Computed values

Formula & Theory & Remark & ε(0) \\
\hline
a-Al₀.₅Si₀.₅O₀.₇₃₄N₀.₆₇₇ & r2SCAN meta-GGA & a learned potential made the glass & 8.19 \\
a-Si₃₆C₃₇H₂₇ (at.%, density 2.465 g/cm³) & r2SCAN meta-GGA & a learned potential made the glass & 9.17 \\
amorphous Si84Zr16 oxynitride with 80% N & r2SCAN meta-GGA & a learned potential made the glass & 10.3 \\
amorphous B50Zn22Si20Al8 oxide & r2SCAN meta-GGA & a learned potential made the glass & 5.41 \\